Simulation summary

[PBEsol] IrRh6Co7 (P3m1), Cu substituting for Co (site 7 of 7), 14.3% Cu: electronic DOS in a window of about ±0.4 eV centered on the Fermi energy = 1.258 states/eV per atom, spin polarization near the Fermi level = -8.25 %, total spin moment ms of the cell = 11.58 μ_B, largest local spin magnetic moment μ_spin = 1.804 μ_B
[r²SCAN] La₂Au₃GaAl₄ (P4̄m2, tetragonal), tin at the aluminum position (site 2 of 3), 25% Sn: electronic DOS in a window of about ±0.4 eV centered on the Fermi energy = 0.337 states/eV per atom
[PBEsol] YHfCu₄ (P4/mmm, tetragonal), silver at the copper position (10-fold site), 6.25% Ag: electronic DOS in a window of about ±0.4 eV centered on the Fermi energy = 0.399 states/eV per atom
[TM] RuAl₅ (I4/mcm, tetragonal): electronic DOS in a window of about ±0.4 eV centered on the Fermi energy = 0.453 states/eV per atom
[SOGGA] Mg3Ni4P4 (C2/m): electronic DOS in a window of about ±0.4 eV centered on the Fermi energy = 0.423 states/eV per atom
[PBEsol] CaYSc₂Se₄ (P2/m, monoclinic): electronic DOS in a window of about ±0.4 eV centered on the Fermi energy = 0.497 states/eV per atom
[HSE12] CaPdAg (Imma, orthorhombic): electronic DOS in a window of about ±0.4 eV centered on the Fermi energy = 0.266 states/eV per atom
[PBEsol] CoNi₂Sn₄ (R3̄m, rhombohedral), aluminum at the nickel position, 25% Al: electronic DOS in a window of about ±0.4 eV centered on the Fermi energy = 0.550 states/eV per atom
[LDA] HfCrPt₆ (P4/mmm, tetragonal): electronic DOS in a window of about ±0.4 eV centered on the Fermi energy = 0.868 states/eV per atom, spin polarization near the Fermi level = 56.00 %, largest local spin magnetic moment μ_spin = 2.772 μ_B
[PBEsol] HfRh₄Zn₂Si (P4/mmm, tetragonal), antimony at the silicon position, 1 in 4: electronic DOS in a window of about ±0.4 eV centered on the Fermi energy = 0.281 states/eV per atom
[HSE06] RhPd₈ (I4/mmm, tetragonal), neutral antisite rhodium on the palladium sublattice (next to 10 Pd and 2 Rh), 27-atom cell: electronic DOS in a window of about ±0.4 eV centered on the Fermi energy = 1.281 states/eV per atom
[PBEsol] La₂Pd₄BiSb₃ (P4̄m2, tetragonal): electronic DOS in a window of about ±0.4 eV centered on the Fermi energy = 0.428 states/eV per atom
[r²SCAN+SOC] Ca₃Hf₂TaN₆ (C2/m, monoclinic), tin at the hafnium position, 1 in 6: electronic DOS in a window of about ±0.4 eV centered on the Fermi energy = 0.165 states/eV per atom
[PBEsol] HfRhNi₂ (P4/mmm, tetragonal), manganese at the rhodium position, 1 in 8: electronic DOS in a window of about ±0.4 eV centered on the Fermi energy = 0.741 states/eV per atom, spin polarization near the Fermi level = -9.87 %, largest local spin magnetic moment μ_spin = 3.220 μ_B
[r²SCAN] In₂Al (C2/c, monoclinic), germanium at the aluminum position, 1 in 8: electronic DOS in a window of about ±0.4 eV centered on the Fermi energy = 0.404 states/eV per atom
[PBEsol] Mn₄AlFeCo₂C₈ (C2, monoclinic): electronic DOS in a window of about ±0.4 eV centered on the Fermi energy = 0.633 states/eV per atom, spin polarization near the Fermi level = -0.85 %, formation energy referenced to the I4̄ phases of Mn₂FeCoC₄ and Mn₂AlCoC₄ = -1.628 meV atom⁻¹
[r²SCAN] Mg₁₅Sb (P6̄m2, hexagonal), copper at the magnesium position (site 2 of 5), 1 in 45: electronic DOS in a window of about ±0.4 eV centered on the Fermi energy = 0.361 states/eV per atom
[r²SCAN] Zr5TiN6 (P-3m1), neutral O interstitial, 36-atom cell: electronic DOS in a window of about ±0.4 eV centered on the Fermi energy = 0.309 states/eV per atom
[rVV10] Hf₄S₅Se₂Te (Cm, monoclinic) (remark: doubtful: the average over energy may be far from the value at the Fermi level itself, and can even change the other way): electronic DOS in a window of about ±0.4 eV centered on the Fermi energy = 0.156 states/eV per atom
[HSE06] HfZrMoN₃ (P6₃mc, hexagonal), tungsten at the molybdenum position, 1 in 8: electronic DOS in a window of about ±0.4 eV centered on the Fermi energy = 0.358 states/eV per atom
[r²SCAN+rVV10] Mo₈CP₃ (P422, tetragonal): electronic DOS in a window of about ±0.4 eV centered on the Fermi energy = 0.665 states/eV per atom, formation energy referenced to the I4/mcm phases of Mo₂P and Mo₂C = 45.83 meV atom⁻¹
[PBEsol] Ba₆PtAu₂Zn (R3, rhombohedral), neutral barium vacancy defect (site 1 of 2), 30-atom cell: electronic DOS in a window of about ±0.4 eV centered on the Fermi energy = 0.767 states/eV per atom
[rMS-RPBEl] SnSi₆CGe₆ (P1, triclinic), neutral germanium vacancy defect (site 6 of 6), 28-atom cell: electronic DOS in a window of about ±0.4 eV centered on the Fermi energy = 0.186 states/eV per atom
[HSE06] cubic quadruple perovskite LaMn₇O₁₂, neutral oxygen vacancy defect, 40-atom cell: electronic DOS in a window of about ±0.4 eV centered on the Fermi energy = 0.077 states/eV per atom, spin polarization near the Fermi level = 35.27 %, total spin moment ms of the cell = 57.98 μ_B, largest local spin magnetic moment μ_spin = 4.141 μ_B
[rVV10] Ti₆Pt₇Al₁₆ (Fm3̄m, cubic): electronic DOS in a window of about ±0.4 eV centered on the Fermi energy = 0.342 states/eV per atom
[r²SCAN+rVV10] HfNi2Si2 (I4/mmm), Bi substituting for Ni, 1 in 10: electronic DOS in a window of about ±0.4 eV centered on the Fermi energy = 0.388 states/eV per atom
[HSE06] Nb₈Mn (I4/mmm, tetragonal), neutral niobium vacancy defect (14-fold site), 27-atom cell (remark: doubtful): electronic DOS in a window of about ±0.4 eV centered on the Fermi energy = 0.888 states/eV per atom
[r²SCAN] gamma′-trinickel aluminide (Pm3̄m, cubic), platinum at the nickel position, 1 in 24: electronic DOS in a window of about ±0.4 eV centered on the Fermi energy = 0.606 states/eV per atom, spin polarization near the Fermi level = -51.15 %, total spin moment ms of the cell = 7.328 μ_B, largest local spin magnetic moment μ_spin = 0.424 μ_B
[LDA+U] Cu3Au-type TiPt₃, cerium at the titanium position, 1 in 8: electronic DOS in a window of about ±0.4 eV centered on the Fermi energy = 1.064 states/eV per atom
[PBEsol] CrS2 (Pa-3): electronic DOS in a window of about ±0.4 eV centered on the Fermi energy = 0.318 states/eV per atom, spin polarization near the Fermi level = -79.50 %, largest local spin magnetic moment μ_spin = 2.148 μ_B
[r²SCAN+SOC] LaNi₄B (P3̄1m, trigonal), aluminum at the boron position, 1 in 6: electronic DOS in a window of about ±0.4 eV centered on the Fermi energy = 0.580 states/eV per atom
[PBEsol] CoCuAl₁₂ (Cmmm, orthorhombic): electronic DOS in a window of about ±0.4 eV centered on the Fermi energy = 0.393 states/eV per atom, formation energy referenced to the I4/mmm phases of CuAl₆ and CoAl₆ = 5.913 meV atom⁻¹